Computed values

Within r²SCAN-D4/SMD//B3LYP-D4, the aqueous reaction HF + H10Si5 (SMILES [SiH2]1[SiH2][SiH2][SiH2][SiH2]1) → SiH2F(SiH2SiH2SiH2SiH3) (undissociated molecules at 1 mol/L in pure water, no explicit solvent) (remark: checked against only a few measurements; the continuum hydrates HF too weakly) is found to have a Gibbs energy of reaction at 25 °C of -79.7 kJ/mol.